When amorphous InGaZnO4 (cooled at 270 K/ps) (defect-free, quenched sample 8) is calculated with LAK ΔSCF on r2SCAN geometries (remark: such values missed their lab check; a learned potential made the glass), the Δ[EB(O 1s) − EB(In 3d)] (mean binding energies, relative to crystalline In2O3) is -0.03 eV, the change in the site-averaged binding-energy spacing ΔEB(O 1s − Ga 2p) on going from crystalline β-Ga2O3 to the sample is -0.40 eV and the Δ[EB(O 1s) − EB(Zn 2p)] (mean binding energies, relative to crystalline ZnO) is -0.60 eV.